Simulation summary

BAl3As4 in P-43m was studied in PET-OMat-S (machine-learned potential), where its heat of formation equals -0.24 eV/atom.
Co2InP in P21 was studied in DFT-r2SCAN (remark: doubtful: it includes the strain energy of another functional's geometry), where its heat of formation equals -0.05 eV/atom.